Computed values

According to r²SCAN, tetragonal CsAsO2 (space group I-4, no. 82) has a volume of 23.9 Å³ per atom.
At the r2SCAN+rVV10 level, monoclinic Cd2ZnBr6 (space group Cm, no. 8) shows a formation energy of -0.98 eV per atom.
According to HSE, orthorhombic InSnSBr (space group Pmn2_1, no. 31) has a calculated least direct gap of 1.47 eV.
According to GGA-PBE, cubic LiNiGa2 (space group Fm-3m, no. 225) has a spin polarisation of the current, negative for the minority spin of 0.0 %.